According to PBE0-D3(BJ), gaseous ZnH(OH) has a Zn-H bond distance, center to ligand of 1.496 Å, a Zn-O bond distance, center to ligand of 1.765 Å, a q(Zn) of the central atom, IAO of 1.20 e and a net Bader charge on the Zn center of 0.94 e.

According to ωB97X-D3(BJ), gaseous ZnHBr (name: bromohydridozinc) has a distance between the zinc and hydrogen atoms of 1.522 Å, a distance between the zinc and bromine atoms of 2.236 Å and a bromine–zinc–hydrogen angle of 180 degrees.

According to ωB97X-D3(BJ), the SiH₂I₂ + Zn(C₂H₅)₂ → SiHI₂CH₂CH₃ + ZnH(C₂H₅) TS (ligand exchange, gas phase) (singlet path) has a length of the developing zinc–hydrogen bond of 1.81 Å and a Mayer bond order of the forming Zn-H bond of 0.34.

At the ωB97X-D3(BJ) level, gaseous ZnH(SMe)⁺ (doublet, cation of: hydrido(methanethiolato)zinc) shows a Zn–H interatomic distance (central atom to ligand) of 1.512 Å, a distance between the zinc and sulfur atoms of 2.314 Å and a hydrogen–zinc–sulfur angle of 179 degrees.